Simulation summary

Calculations on the Ga_Al centre near the interface of Al$_{2}$O$_{3}$-capped Al$_{0.25}$Ga$_{0.75}$N(0001) (3.1 Å into the amorphous Al2O3 from interface 2, the N face, (000-1), of Al0.25Ga0.75N against Al2O3, at a site bonded to 4 O) with r2SCAN (remark: one site in one model; shallow levels aren't counted) yield a stable charge state q for E$_{F}$ anywhere in the Al$_{0.25}$Ga$_{0.75}$N band gap of 0.00 e.